| Crystal | Space group | Case | Method | Result |
|---|---|---|---|---|
| W2AlC (tungsten aluminum carbide) | P6_3/mmc | (10-10) plane strained biaxially by -1.5% | mBEEF | density of electronic states g(E) within roughly 0.2 eV on either side of the Fermi level 0.538 states/eV per atom; energy relative to the unstrained structure 8.044 meV/atom; average in-plane stress (tensile positive) -6.823 GPa |
| B2 RhAl | - | (111) plane strained biaxially by -1% | r²SCAN | density of electronic states g(E) within roughly 0.2 eV on either side of the Fermi level 0.252 states/eV per atom; mean Fermi velocity ⟨vF⟩ 6.009 10⁵ m/s; energy relative to the unstrained structure 3.525 meV/atom; average in-plane stress (tensile positive) -4.322 GPa |